First-principles data

Cu2GeS2Se [Imm2], +1% biaxial strain in the (001) plane; r²SCAN; D(E) averaged from about 0.2 eV below to about 0.2 eV above E$_F$ 0.045 states/eV per atom; strain energy E$_s$ 1.139 meV per atom; mean in-plane stress (negative in compression) 0.927 GPa
Ta$_2$Co [No. 140]; PBEsol; D(E) averaged from about 0.2 eV below to about 0.2 eV above E$_F$ 0.833 states/eV per atom; ħω_p (directional average) 3.739 eV; intraband plasma frequency ω$_p$ (E ∥ ab) 3.781 eV; Drude plasma frequency for light polarized along c 3.654 eV; directionally averaged resistivity–mean free path product 12.42 10⁻¹⁶ Ω m²; basal-plane ρλ 12.33 10⁻¹⁶ Ω m²
TiMoCN [No. 25]; r²SCAN; D(E) averaged from about 0.2 eV below to about 0.2 eV above E$_F$ 0.629 states/eV per atom; average electron speed at the Fermi level 2.525 10⁵ m/s; ħω_p (directional average) 3.682 eV; directionally averaged resistivity–mean free path product 11.35 10⁻¹⁶ Ω m²
LaPt$_3$P [No. 99]; OFR2; D(E) averaged from about 0.2 eV below to about 0.2 eV above E$_F$ 0.574 states/eV per atom
Ta$_4$WV [No. 123]; WC; D(E) averaged from about 0.2 eV below to about 0.2 eV above E$_F$ 1.230 states/eV per atom
Ge$_2$TeSe$_6$ [No. 12]; vdW-DF-cx; D(E) averaged from about 0.2 eV below to about 0.2 eV above E$_F$ 0.182 states/eV per atom
Pd$_4$Se [No. 114], under biaxial strain of -2% in the (001) plane; r²SCAN; D(E) averaged from about 0.2 eV below to about 0.2 eV above E$_F$ 0.455 states/eV per atom; strain energy E$_s$ 5.212 meV per atom; mean in-plane stress (negative in compression) -2.479 GPa
MgYCu$_2$Ga$_2$ [No. 164], using the MgYIr$_2$Ga$_2$ cell parameters; r2SCAN+rVV10; D(E) averaged from about 0.2 eV below to about 0.2 eV above E$_F$ 0.473 states/eV per atom
Ga$_3$SbNAs$_3$ [No. 38]; r²SCAN; D(E) averaged from about 0.2 eV below to about 0.2 eV above E$_F$ 0.327 states/eV per atom
A15 Cr$_3$Ge, -4.5% (111) biaxial strain, out-of-plane dimension fixed; PBEsol; D(E) averaged from about 0.2 eV below to about 0.2 eV above E$_F$ 0.662 states/eV per atom; strain energy E$_s$ 98.60 meV per atom; mean in-plane stress (negative in compression) -33.85 GPa
RuCuZn$_2$ [No. 225]; rMS-RPBEl; D(E) averaged from about 0.2 eV below to about 0.2 eV above E$_F$ 0.320 states/eV per atom; average electron speed at the Fermi level 5.818 10⁵ m/s
Sc4PdAg3 [P4/mmm]; AM05; D(E) averaged from about 0.2 eV below to about 0.2 eV above E$_F$ 0.840 states/eV per atom